{"compound": "dimerized Ge(100)-(2×1) surface with one H per dimer atom, after 12.5 O/nm² are adsorbed", "system": "surface area of 1.28 nm² per cell", "method": "r2SCAN+rVV10", "remark": "a rebuilt layer, which a real surface needn't reach; from a provisional projection", "mean ICOHP of the intact back bonds to Ge before the modification (surface Ge bonded to 3 O of the added atoms) [eV]": -5.22, "mean ICOHP of the intact back bonds to Ge after the modification (surface Ge bonded to 3 O of the added atoms) [eV]": -5.52}